Calculated properties

formula	case	method	remark	transition-state energy (relative to the separated reactants) [eV]	activation barrier (from the adsorbed state) [eV]	shift of the transition-state energy by the inhibitor (inhibited less uninhibited surface, each at its best site) [eV]
amorphous SiO2 with 4.1 OH per nm²	reaction O-H* + HfCp(NMe2)3 → O-Hf(C5H5)(NMe2)2* + HNMe2 (HfCp(NMe2)3 = (cyclopentadienyl)tris(dimethylamido)hafnium) at a full inhibitor layer of acetic acid (bound by AcOH + OH* → C2H3O2* + H2O; 3.4 per nm²), 1.45 nm² cell	optB88-vdW//r2SCAN+rVV10	not checked against measurements; an unconfirmed saddle; one patch of a glass that a learned potential made; the slab has a lower form	-0.43	0.59	1.47